[PET-OMAD-S (machine-learned potential)] W3Si5C8 in P3m1: arithmetic mean of the Voigt and Reuss shear moduli = 97.36 GPa, aggregate Young's modulus Y (VRH) = 255.0 GPa, elastic stiffness c11 = 365.5 GPa, elastic stiffness c12 = 146.4 GPa, elastic stiffness c13 = 131.0 GPa, elastic stiffness c33 = 472.5 GPa
[PET-OMat-S (machine-learned potential)] Ti2Zr2Si3 in C2/m, monoclinic: arithmetic mean of the Voigt and Reuss shear moduli = 74.53 GPa, aggregate Young's modulus Y (VRH) = 187.2 GPa, ν_H = 0.256, polycrystalline longitudinal elastic wave velocity v_l = 6.706 km s⁻¹, polycrystalline transverse sound velocity = 3.841 km s⁻¹, Debye temperature Θ_D from the average sound velocity = 493.9 K
[MACE-MPA-0 (machine-learned potential)] ordered CuS0.75Se0.25 in P-4m2, tetragonal: arithmetic mean of the Voigt and Reuss shear moduli = 21.33 GPa, aggregate Young's modulus Y (VRH) = 58.31 GPa, elastic stiffness c11 = 107.6 GPa, elastic stiffness c12 = 43.50 GPa, elastic stiffness c13 = 66.18 GPa, elastic stiffness c33 = 89.57 GPa
[MACE-MPA-0 (machine-learned potential)] RhFeZr2 in P4/mmm, tetragonal: arithmetic mean of the Voigt and Reuss shear moduli = 42.89 GPa, aggregate Young's modulus Y (VRH) = 116.8 GPa, relative total energy (Cmmm phase taken as zero) = -12.25 meV per atom, ν_H = 0.361, polycrystalline longitudinal elastic wave velocity v_l = 4.858 km s⁻¹, polycrystalline transverse sound velocity = 2.263 km s⁻¹